Calculated properties

| crystal | case | theory | remark | indium-115 quadrupolar coupling C_Q [MHz] |
|---|---|---|---|---|
| underdense amorphous InGaZnO₄ of density 5.53 g/cm³ | In atom (bonded to 6 O; to 5 O without the defect; 2.69 Å from the defect) at interstitial H (charge +1; as a hydroxyl; nearest metals Zn at 2.6 Å, In at 2.7 Å, In at 2.8 Å, Ga at 3.2 Å and Ga at 3.2 Å) | LAK on r2SCAN geometries | such values missed their lab check, which had only other elements; a learned potential made the glass; includes a lasting rearrangement of the glass | -326 |